Calculated properties

DFT-r2SCAN predicts that an O vacancy with 2 La in place of 2 Hf beside it near the interface of orthorhombic HfO2(100) on amorphous SiO2 (within orthorhombic-phase HfO2 at a distance of 0.7 Å from interface 1) (remark: one site in one model; includes a wider rearrangement of the stack; the same calculation in HSE06 missed its lab check) has a transition level above valence band of orthorhombic HfO2 (0/-2) of 4.59 eV.